Simulation summary

junction of two Cu3Au-type Al₃Sc(111) electrodes separated by a layer of C with an areal density of 3.5 atoms nm⁻², sequence from the lowest layer up, close-packed rows parallel, top and bottom leads aligned | r2SCAN (remark: an idealized interface; a lower structure may exist) | net Bader charge per unit area of the C -11.2 e/nm²
hcp Ru(0001) / 3.5 C atoms nm⁻² / hcp Ru(0001), stacking from bottom to top, close-packed rows parallel | r2SCAN (remark: an idealized interface) | net Bader charge per unit area of the C -3.1 e/nm²
bcc Mo(110) / 7.1 C atoms per nm² / bcc W(110) junction, stacking listed from the bottom, up to 0.3% strain, close-packed rows aligned | r2SCAN (remark: an idealized interface; a lower structure may exist) | net Bader charge per unit area of the C -10.7 e/nm²
CsCl-type IrAl(110) / 7.9 C atoms nm⁻² / CsCl-type IrAl(110), stacking from bottom to top, close-packed rows parallel | r2SCAN (remark: an idealized interface; a lower structure may exist) | net Bader charge per unit area of the C -5.4 e/nm²
MnP-type NiSi(010) / 7 C atoms nm⁻² / MnP-type NiSi(010), stacking from bottom to top, close-packed rows parallel | r2SCAN (remark: an idealized interface; a lower structure may exist) | net Bader charge per unit area of the C -17.4 e/nm²